At the transition-state theory on optB88-vdW//r2SCAN+rVV10 (no better than guessing on published processes) level, the initial uptake of MoCl5 after the inhibitor (dimethylamino)trimethylsilane (100 Pa; a layer with a one-molecule gap in each cell wherever it stays) on a-WO₃ (4.1 OH/nm², model of W native oxide) vs. a-SiO₂ (4.1 OH/nm²) (precursor pressure of 10 Pa) (remark: r2SCAN+rVV10 missed its lab check on sticking probabilities; first steps on ideal surfaces, not a film's selectivity; one patch of a glass that a learned potential made; the limits are for a further step that takes 1 s or no time; the slab has a lower form; this approach missed its lab check on selectivity; uptake on oxidised W is rough) shows a lower limit of log10(uptake rate on oxidized W / uptake rate on SiO₂) at 250 °C of -2.5 and an upper limit of log10 of the uptake rate on oxidised W over that on SiO₂ at 250 °C of 5.6.